With MACE-MPA-0 (machine-learned potential), we obtain for the PdNiGeSi(100) surface [Pmn21] (8.4 Å thick film) a surface energy γ of 1.3 J m-2.
Measurements on Au (Fm-3m) find a mean surface energy of 1.41 J/m² (at melting point, in vacuum, zero creep). With EAM (force field), we obtain for the Au(111) surface [Im-3m] (9.4 Å thick film) a surface energy γ of 1.0 J m-2.
Experiment gives Si3N4 (phase not stated) a mean surface energy of 1.8 J/m² (powder, clean, not oxidised). Calculations on the (0001) surface of beta-Si3N4 [P63/m] (4.4 Å film) with PET-OMAD-S (machine-learned potential) yield a surface energy γ of 3.0 J m-2.
With optB88-vdW, we obtain for the (110) surface of LiRuGa2 [Fm-3m] (10.7 Å film) (remark: doubtful: it includes the strain energy of another functional's geometry) a surface energy γ of 1.1 J m-2.
With GGA-PBEsol, we obtain for the Mn(001) surface [Fm-3m] (10.5 Å thick film) (remark: doubtful) a surface energy γ of 4.1 J m-2.
With PET-MAD-S 1.6 (machine-learned potential), we obtain for the NaTl-type LiZn(111) surface [Fd-3m] (3.6 Å thick film) a surface energy γ of 0.5 J m-2.
With GGA-PBEsol, we obtain for a (001) slab of Ti-Au compound TiAu2 [I4/mmm] (16.9 Å thick film) a surface energy γ of 2.0 J m-2.
Calculations on the (110) surface of IrWO5 [Amm2] (4.1 Å film) with GGA-PBE yield a surface energy γ of 0.8 J m-2.
Measurements on HfC (phase not stated) find a mean surface energy of 2.13 J/m² (1723 K, multiphase equilibrium). With LDA, we obtain for the rock-salt HfC(001) surface (20.9 Å thick film) (remark: doubtful: it includes the strain energy of another functional's geometry) a surface energy γ of 2.2 J m-2.
Calculations on a (010) slab of ZrTa2C3 (zirconium tantalum carbide) [Immm] (4.6 Å thick film) with SevenNet-0 (machine-learned potential) yield a surface energy γ of 1.4 J m-2.
Calculations on a (11-20) slab of InGaAlAs3 (indium gallium aluminum arsenide) [P3m1] (4.2 Å thick film) with GGA-PBE yield a surface energy γ of 0.4 J m-2.
With LDA, we obtain for a (010) slab of TaTiO4 (tantalum titanium oxide) [Cmmm] (10.2 Å thick film) (remark: doubtful: it includes the strain energy of another functional's geometry) a surface energy γ of 0.9 J m-2.
Calculations on the (11-20) surface of InAlPAs [P3m1] (6.2 Å film) with GGA-PBE yield a surface energy γ of 0.5 J m-2.
Calculations on a (010) slab of Na-Zn-Sn compound Na6ZnSn2 [C2/m] (11.0 Å thick film) with PBE+D3(BJ) (remark: doubtful: it includes the strain energy of another functional's geometry) yield a surface energy γ of 0.5 J m-2.
With PET-OMAD-S+D3(BJ) (machine-learned potential), we obtain for the zinc-blende HgSe(110) surface [F-43m] (17.4 Å thick film) a surface energy γ of 0.4 J m-2.
With LDA, we obtain for the (100) surface of Ta5VC6 [C2/m] (6.6 Å film) a surface energy γ of 1.8 J m-2.
With AM05, we obtain for the (10-10) surface of Ba3NBi [P63/mmc] (20.2 Å film) (remark: doubtful: it includes the strain energy of another functional's geometry) a surface energy γ of 0.5 J m-2.
With GGA-PBEsol, we obtain for the fcc Rh(111) surface (4.4 Å thick film) a surface energy γ of 2.4 J m-2.
With LDA, we obtain for the L12 Ni3Si(111) surface (6.1 Å thick film) (remark: doubtful: it includes the strain energy of another functional's geometry) a surface energy γ of 2.4 J m-2.
With r²SCAN, we obtain for the (110) surface of Ba2CaMoO6 [Fm-3m] (9.0 Å film) (remark: doubtful: it includes the strain energy of another functional's geometry) a surface energy γ of 1.1 J m-2.
With PET-OMat-S (machine-learned potential), we obtain for a (001) slab of Ni-Ga compound Ni3Ga4 [C2/m] (9.1 Å thick film) a surface energy γ of 1.1 J m-2.
With r²SCAN, we obtain for the (110) surface of Pb2SSe [P4/mmm] (9.0 Å film) a surface energy γ of 0.3 J m-2.
With PET-MAD-S 1.6+D3(BJ) (machine-learned potential), we obtain for the Sb2SeTe2(010) surface [Cm] (6.3 Å thick film) a surface energy γ of 0.5 J m-2.
Calculations on the CsCl-type SiCo(110) surface [Pm-3m] (9.8 Å thick film) with PET-OMat-S (machine-learned potential) yield a surface energy γ of 0.8 J m-2.